Simulation summary

## Re in P63/mmc, Ti on Re's site
PBEsol on r²SCAN geometries results
remark: not checked against measurements
solution energy (against bulk Ti): 0.27 eV

## Ru interstitial in amorphous SiBCN with an H content of 8%, charge 0, mean over cells' lowest sites
HSE06 on r²SCAN geometries results
remark: not checked against measurements; the glass is a bond-switching model; the guest binds to a flaw of the glass in some cells; the glass settled further in some cells
solution energy (against a free Ru atom): -4.89 eV

## hexagonal tungsten carbide (WC) in P-6m2, no. 187, substitutional nickel on the carbon site (Ni_C), rich limits set by the pure elements or spontaneous vacancies, ignoring other compounds
optB86b-vdW on r²SCAN geometries results
remark: not checked against measurements
solution energy (W-rich, Ni from bulk Ni): 4.92 eV
solution energy (C-rich, Ni from bulk Ni): 5.41 eV

## excess Au atom in non-crystalline Ni50Zr50, relaxed from the largest voids, mean over sites
PBEsol on r²SCAN geometries results
remark: not checked against measurements; a learned potential made the glass
solution energy (against bulk Au): -0.60 eV

## excess Sn atom in non-crystalline Si3N4, charge +2, Fermi level at mid-gap, mean over cells' lowest sites
DFT-r2SCAN results
remark: not checked against measurements; a learned potential made the glass; the guest binds to a flaw of the glass in some cells
solution energy (against bulk Sn): 2.57 eV
solution energy (against a free Sn atom): -0.56 eV

## tetragonal titanium trialuminide (TiAl3) in I4/mmm, no. 139, substitutional gold on the aluminum site (Au_Al), the lowest of the inequivalent sites
RPBE on r²SCAN geometries results
remark: not checked against measurements
solution energy (against bulk Au and bulk Al): 0.11 eV

## Ti3SiC2 in P63/mmc, interstitial Cu
DFT-r2SCAN results
remark: not checked against measurements
solution energy (against bulk Cu): 0.68 eV

## tetragonal TiAlN2 in I4_1/amd, no. 141, substitutional platinum on the titanium site (Pt_Ti), an ordered alloy
PBEsol on r²SCAN geometries results
remark: not checked against measurements
solution energy (against bulk Pt and bulk Ti): 6.79 eV

## cubic cobalt disilicide (CoSi2) in Fm-3m, no. 225, tungsten interstitial (W_i)
RPBE on r²SCAN geometries results
remark: not checked against measurements
solution energy (against bulk W): 0.75 eV

## RuAl in Pm-3m, B trapped at a vacancy of Al, B next to 8 Ru and 6 Al, including the vacancy's formation, B taken from B2H6 with release of H2, removed Al referred to the pure element
RPBE on rescaled r²SCAN geometries results
remark: not checked against measurements
solution energy (without zero-point energy): 2.19 eV
solution energy (with zero-point energy from r2SCAN): 1.80 eV

## cubic titanium mononitride (TiN) in Fm-3m, no. 225, sulfur interstitial (S_i), most stable site, S takes a site of N and pushes that atom out, S next to 6 Ti and 6 N, host N displaced off the lattice sites, S taken from H2S with release of H2
RPBE on rescaled r²SCAN geometries results
remark: not checked against measurements; the small cell strains the interstitial, raising its energy
solution energy (without zero-point energy): 7.27 eV
solution energy (with zero-point energy from r2SCAN): 7.22 eV

## organosilicate glass (SiCOH) with one methyl group to each Si (modelled as Si22C22O33H66), one H2O molecule, at one cell's lowest site, centred 1.33 Å from the nearest atom of the undisturbed glass, closest contact H to O 1.87 Å
r²SCAN on r²SCAN+rVV10 geometries results
remark: not checked against measurements; the glass is a bond-switching model
solution energy (from the free gas, negative if bound): -0.42 eV

## BSG dielectric containing four boron atoms per 15 silicon atoms (represented by Si30B8O72), one Ar atom, at one cell's lowest site, centred 3.3 Å from the nearest atom of the undisturbed glass, closest contact Ar to B 3.33 Å
r²SCAN on r²SCAN+rVV10 geometries results
remark: not checked against measurements; the glass is a bond-switching model
solution energy (from the free gas, negative if bound): -0.08 eV

## tetragonal tungsten disilicide (WSi2) in I4/mmm, no. 139, substitutional magnesium on the tungsten site (Mg_W), rich limits set by the pure elements or spontaneous vacancies, ignoring other compounds
DFT-r2SCAN results
remark: not checked against measurements; may not be converged with the cell's size
solution energy (W-rich, Mg from bulk Mg): 3.13 eV
solution energy (Si-rich, Mg from bulk Mg): 2.20 eV

## cubic scandium trialuminide (Al3Sc) in Pm-3m, no. 221, substitutional palladium on the aluminum site (Pd_Al), rich limits set by the pure elements or spontaneous vacancies, ignoring other compounds
RPBE on r²SCAN geometries results
remark: not checked against measurements
solution energy (Al-rich, Pd from bulk Pd): -1.23 eV
solution energy (Sc-rich, Pd from bulk Pd): -1.81 eV

## amorphous Si28B6P4O75 (BPSG, 3 B : 2 P : 14 Si), one CO2 molecule, at one cell's lowest site, centred 2.95 Å from the nearest atom of the undisturbed glass, closest contact C to O 2.94 Å
r²SCAN on r²SCAN+rVV10 geometries results
remark: not checked against measurements; the glass is a bond-switching model
solution energy (from the free gas, negative if bound): -0.15 eV